Computed values

According to DFT-r2SCAN, an O atom (bonded to 1 In and 2 Ga; 3.13 Å from the defect) at an O vacancy (charge 0; the missing O was bonded to 3 In and 1 Ga; nearest metals In at 1.5 Å, Ga at 1.8 Å, In at 2.6 Å, In at 2.7 Å and Ga at 3.2 Å) in underdense amorphous InGaZnO₄ of density 5.53 g/cm³ (remark: not checked against measurements; a learned potential made the glass; includes a lasting rearrangement of the glass; with the core hole its sign may differ) has an initial-state O 1s core-level binding energy shift relative to the O average in the defect-free film of -0.29 eV and a defect-induced initial-state shift in the O 1s binding energy of the same atom of -0.07 eV.
According to DFT-r2SCAN, an O atom (bonded to 4 In; 3.51 Å from the defect) at interstitial H (charge -1; as a hydroxyl; nearest metals In at 2.7 Å, In at 2.9 Å, In at 2.9 Å, In at 3.0 Å and In at 3.2 Å) in In₂O₃ in the amorphous phase (remark: not checked against measurements; a learned potential made the glass; the structure isn't a minimum in HSE06; it may ionize in a larger cell; metals trap two of the electrons, and in HSE06 such forms are almost never as stable as charge +1; includes a lasting rearrangement of the glass; without the cell's charged background, about 0.2 eV higher per unit of positive charge; with the core hole its sign may differ) has an initial-state O 1s core-level binding energy shift relative to the O average in the defect-free film of 0.07 eV and a defect-induced initial-state shift in the O 1s binding energy of the same atom of -0.05 eV.
At the DFT-r2SCAN level, an O atom (neighbours Ga at 1.82 Å (which has 4 O), Ga at 1.87 Å (5 O), Ga at 2.10 Å (5 O); 2.42 Å from the defect) at an O vacancy holding one H (charge -1; as H on metal; the missing O was bonded to 4 Ga; nearest metals Ga at 1.7 Å, Ga at 2.0 Å, Ga at 2.2 Å, Ga at 2.2 Å and Ga at 3.3 Å) in amorphous oxide of In and Ga in the atomic ratio 1:2 (remark: not checked against measurements; a learned potential made the glass; it may ionize in a larger cell; metals trap two of the electrons, and in HSE06 such forms are almost never as stable as charge +1; without the cell's charged background, about 0.2 eV higher per unit of positive charge; with the core hole its sign may differ) shows an initial-state O 1s core-level binding energy shift relative to the O average in the defect-free film of -0.02 eV and a defect-induced initial-state shift in the O 1s binding energy of the same atom of 0.62 eV.
According to DFT-r2SCAN, an O atom (bonded to 1 In and 2 Ga; 3.58 Å from the defect) at interstitial H (charge -1; as a hydroxyl; nearest metals Ga at 2.3 Å, Ga at 2.4 Å, In at 2.6 Å, Ga at 2.8 Å and Ga at 3.0 Å) in amorphous oxide of In and Ga in the atomic ratio 1:5 (remark: not checked against measurements; a learned potential made the glass; metals trap two of the electrons, and in HSE06 such forms are almost never as stable as charge +1; without the cell's charged background, about 0.2 eV higher per unit of positive charge; with the core hole its sign may differ) has an initial-state O 1s core-level binding energy shift relative to the O average in the defect-free film of -0.09 eV and a defect-induced initial-state shift in the O 1s binding energy of the same atom of -0.06 eV.
According to DFT-r2SCAN, an O atom (bonded to 3 In and 1 Ga; 3.48 Å from the defect) at interstitial H (charge -1; as a hydroxyl; nearest metals Zn at 2.2 Å, In at 2.5 Å, In at 2.7 Å, Ga at 3.3 Å and Ga at 3.3 Å) in amorphous In-Ga-Zn-O (In:Ga:Zn = 3:1:2) (remark: not checked against measurements; a learned potential made the glass; the structure isn't a minimum in HSE06; it may ionize in a larger cell; metals trap two of the electrons, and in HSE06 such forms are almost never as stable as charge +1; includes a lasting rearrangement of the glass; without the cell's charged background, about 0.2 eV higher per unit of positive charge; with the core hole its sign may differ) has an initial-state O 1s core-level binding energy shift relative to the O average in the defect-free film of 0.55 eV and a defect-induced initial-state shift in the O 1s binding energy of the same atom of 0.30 eV.
According to DFT-r2SCAN, an O atom (bonded to 3 In; 2.85 Å from the defect) at interstitial H (charge -1; as H on metal; nearest metals In at 1.8 Å, In at 2.0 Å, Ga at 2.8 Å, In at 3.0 Å and Ga at 3.1 Å) in amorphous In-Ga oxide (In:Ga = 3:1) (remark: not checked against measurements; a learned potential made the glass; usually not the lowest form at this charge; without the cell's charged background, about 0.2 eV higher per unit of positive charge; with the core hole its sign may differ) has an initial-state O 1s core-level binding energy shift relative to the O average in the defect-free film of -0.15 eV and a defect-induced initial-state shift in the O 1s binding energy of the same atom of -0.13 eV.
At the DFT-r2SCAN level, an O atom (bonded to 3 In and 1 Zn; 2.81 Å from the defect) at interstitial H (charge -1; as a hydroxyl; nearest metals Ga at 2.4 Å, Ga at 2.5 Å, In at 2.6 Å, Zn at 3.0 Å and In at 3.1 Å) in amorphous In-Ga-Zn-O (In:Ga:Zn = 5:1:3) (remark: not checked against measurements; a learned potential made the glass; it may ionize in a larger cell; metals trap two of the electrons, and in HSE06 such forms are almost never as stable as charge +1; includes a lasting rearrangement of the glass; without the cell's charged background, about 0.2 eV higher per unit of positive charge; with the core hole its sign may differ) shows an initial-state O 1s core-level binding energy shift relative to the O average in the defect-free film of -0.24 eV and a defect-induced initial-state shift in the O 1s binding energy of the same atom of -0.16 eV.
At the DFT-r2SCAN level, an O atom (bonded to 3 Ga; to 1 In and 2 Ga without the defect; 4.00 Å from the defect) at an O vacancy holding one H (charge +1; as H on metal; the missing O was bonded to 3 In and 1 Ga; nearest metals In at 1.9 Å, In at 2.5 Å, In at 2.6 Å, Ga at 2.7 Å and Zn at 3.0 Å) in amorphous In-Ga-Zn-O (In:Ga:Zn = 1:2:1) (remark: not checked against measurements; a learned potential made the glass; includes a lasting rearrangement of the glass; without the cell's charged background, about 0.2 eV higher per unit of positive charge; with the core hole its sign may differ) shows an initial-state O 1s core-level binding energy shift relative to the O average in the defect-free film of -0.02 eV and a defect-induced initial-state shift in the O 1s binding energy of the same atom of -0.20 eV.
At the DFT-r2SCAN level, an O atom (bonded to 1 In, 1 Ga and 1 Zn; 1.67 Å from the defect) at interstitial H (charge -1; as a hydroxyl; nearest metals Ga at 2.4 Å, Zn at 2.6 Å, Zn at 2.8 Å, In at 2.9 Å and Ga at 3.0 Å) in amorphous In-Ga-Zn-O (In:Ga:Zn = 4:2:3) (remark: not checked against measurements; a learned potential made the glass; metals trap two of the electrons, and in HSE06 such forms are almost never as stable as charge +1; without the cell's charged background, about 0.2 eV higher per unit of positive charge; with the core hole its sign may differ) shows an initial-state O 1s core-level binding energy shift relative to the O average in the defect-free film of 0.45 eV and a defect-induced initial-state shift in the O 1s binding energy of the same atom of 0.69 eV.
At the DFT-r2SCAN level, an O atom (bonded to 2 In and 2 Zn; 3.95 Å from the defect) at an O vacancy (charge 0; the missing O was bonded to 2 In and 1 Ga; nearest metals Ga at 1.6 Å, In at 1.9 Å, In at 2.6 Å, Zn at 2.7 Å and Zn at 2.9 Å) in amorphous In-Ga-Zn-O (In:Ga:Zn = 2:1:1) (remark: not checked against measurements; a learned potential made the glass; with the core hole its sign may differ) shows an initial-state O 1s core-level binding energy shift relative to the O average in the defect-free film of -0.34 eV and a defect-induced initial-state shift in the O 1s binding energy of the same atom of 0.10 eV.
At the DFT-r2SCAN level, an O atom (bonded to 2 Ga and 1 Zn; to 1 Ga and 2 Zn without the defect; 2.02 Å from the defect) at an O vacancy holding one H (charge +1; as H on metal; the missing O was bonded to 2 Ga and 1 Zn; nearest metals Zn at 1.9 Å, Ga at 2.1 Å, Ga at 2.2 Å, Ga at 3.2 Å and Zn at 3.2 Å) in amorphous oxide of Ga and Zn in the atomic ratio 1:1 (remark: not checked against measurements; a learned potential made the glass; without the cell's charged background, about 0.2 eV higher per unit of positive charge; with the core hole its sign may differ) shows an initial-state O 1s core-level binding energy shift relative to the O average in the defect-free film of -0.06 eV and a defect-induced initial-state shift in the O 1s binding energy of the same atom of 0.72 eV.
At the DFT-r2SCAN level, an O atom (bonded to 1 In and 2 Ga; 2.57 Å from the defect) at interstitial H (charge -1; as a hydroxyl; nearest metals Ga at 2.5 Å, Ga at 2.7 Å, In at 2.8 Å, In at 3.0 Å and Ga at 3.2 Å) in amorphous In-Ga-Zn-O (In:Ga:Zn = 2:3:1) (remark: not checked against measurements; a learned potential made the glass; it may ionize in a larger cell; metals trap two of the electrons, and in HSE06 such forms are almost never as stable as charge +1; without the cell's charged background, about 0.2 eV higher per unit of positive charge; with the core hole its sign may differ) shows an initial-state O 1s core-level binding energy shift relative to the O average in the defect-free film of -0.24 eV and a defect-induced initial-state shift in the O 1s binding energy of the same atom of -0.06 eV.
At the PBEsol on HSE06 geometries level, the model's only O atom bonded to three In and one Ga in the amorphous In3GaZn2O8 in a stack of bilayer of a-Al₂O₃ on top of a-In₃GaZn₂O₈ (remark: atoms' shifts narrowly missed their lab check; one small model of the interface) shows an initial-state contribution to the O 1s binding-energy shift, measured from the mean line inside amorphous In₃GaZn₂O₈ of -0.08 eV.
At the DFT-r2SCAN level, an O atom (bonded to 3 In and 1 Zn; 3.71 Å from the defect) at an O vacancy (charge +2; the missing O was bonded to 3 In; nearest metals In at 2.3 Å, In at 2.5 Å, In at 3.0 Å, In at 3.2 Å and In at 3.3 Å) in amorphous In-Ga-Zn oxide (In:Ga:Zn = 5:1:6) (remark: not checked against measurements; a learned potential made the glass; includes a lasting rearrangement of the glass; without the cell's charged background, about 0.2 eV higher per unit of positive charge; with the core hole its sign may differ) shows an initial-state O 1s core-level binding energy shift relative to the O average in the defect-free film of 0.82 eV and a defect-induced initial-state shift in the O 1s binding energy of the same atom of 0.07 eV.
At the DFT-r2SCAN level, an O atom (bonded to 2 Ga and 1 Zn; 2.88 Å from the defect) at an O vacancy holding one H (charge +1; as H on metal; the missing O was bonded to 2 Ga and 2 Zn; nearest metals Ga at 1.8 Å, Zn at 2.1 Å, Ga at 2.4 Å, Zn at 2.6 Å and Ga at 3.4 Å) in amorphous Ga-Zn oxide (Ga:Zn = 2:1) (remark: not checked against measurements; a learned potential made the glass; without the cell's charged background, about 0.2 eV higher per unit of positive charge; with the core hole its sign may differ) shows an initial-state O 1s core-level binding energy shift relative to the O average in the defect-free film of 0.00 eV and a defect-induced initial-state shift in the O 1s binding energy of the same atom of -0.08 eV.
According to DFT-r2SCAN, an O atom (bonded to 3 In; 3.01 Å from the defect) at an O vacancy holding two H (charge +2; as one H on metal and a hydroxyl; the missing O was bonded to 4 In; nearest metals In at 2.1 Å, In at 2.2 Å, In at 2.3 Å, In at 2.7 Å and In at 3.6 Å) in amorphous In-Ga-Zn-O (In:Ga:Zn = 4:1:1) (remark: not checked against measurements; a learned potential made the glass; includes a lasting rearrangement of the glass; without the cell's charged background, about 0.2 eV higher per unit of positive charge; with the core hole its sign may differ) has an initial-state O 1s core-level binding energy shift relative to the O average in the defect-free film of 0.23 eV and a defect-induced initial-state shift in the O 1s binding energy of the same atom of 0.29 eV.